Crystal  Space group  System  Theory  Remark  Classical (001) in-plane migration barrier (no ZPE) [eV]  Migration energy Em within the (001) plane including r2SCAN ZPE [eV]
tantalum mononitride  P-6m2, No. 187  interstitial I (I_{i}) diffusion, at rest I takes a site of N and pushes that atom out  r2SCAN+rVV10 on rescaled r2SCAN geometries  not checked against measurements; the small cell strains the interstitial, raising its energy; the small cell strains the saddle, raising its energy; a lower path may have been missed  5.91  5.89
tantalum disilicide  P6_222, No. 180  interstitial Cl (Cl_{i}) diffusion  RPBE on rescaled r2SCAN geometries  not checked against measurements  0.82  0.79